First-principles data

Within r²SCAN, Sr3Ni2Zn2P4 (P-3m1) is found to have an elastic constant (C11) of 156 GPa, an elastic constant (C12) of 51.4 GPa, an elastic constant (C13) of 40.0 GPa, an elastic constant (C33) of 130 GPa, an elastic constant (C44) of 40.3 GPa and an elastic constant (C14) of -4.8 GPa.